Computed values

Compound & Symmetry & Case & Method & Remark & Defect pairing energy (negative when pairing is favourable) [eV] \\
\hline
In4Sr2O7N & P1, no. 1 & two widely spaced dopants & rev-vdW-DF2 & doubtful: it includes the strain energy of another functional's geometry & 0.003 \\
In5ZnAs5Sb & Fmm2, no. 42 & two widely spaced dopants & DFT-LDA & doubtful: it includes the strain energy of another functional's geometry & -0.079 \\
Al2Sc6PO11 & P1, no. 1 & short dopant–dopant distance & r²SCAN & - & -3.572 \\
Be8PO7 & Cc & middle pair & r2SCAN0 & doubtful: it includes the strain energy of another functional's geometry & -1.437 \\
Ag4Cu2Al7In & Cm & far pair & vdW-DF-C09 & doubtful: it includes the strain energy of another functional's geometry & -0.120 \\
W3Mg6O14N & Cm, no. 8 & middle one of the dopant pairs & r²SCAN & doubtful: two programs disagree under PBEsol & -0.792 \\
PdSi7O16 & P1, no. 1 & two widely spaced dopants & DFT-LDA & doubtful: it includes the strain energy of another functional's geometry & -0.322 \\
Cd6Hg12Zn3Te19I2 & Cm & close pair & GGA-PBEsol & doubtful: the reference from which the result counts may be unsound & 0.361 \\
Ge3Bi12Si2Te19 & Cm, no. 8 & short dopant–dopant distance & MS0 & doubtful: it includes the strain energy of another functional's geometry & -0.960 \\
Cs4Tl2Rh2BrCl11 & Pm & close pair & CHGNet 0.3.0 (machine-learned potential) & - & -0.008 \\
Pt3Pd3S11Cl & Cm & close pair & HSE06+D3(BJ) & doubtful: it includes the strain energy of another functional's geometry & 0.250 \\
Ni2Zn10Ag15Au6 & P1, no. 1 & two widely spaced dopants & r2SCAN+rVV10 & doubtful: it includes the strain energy of another functional's geometry & 0.063 \\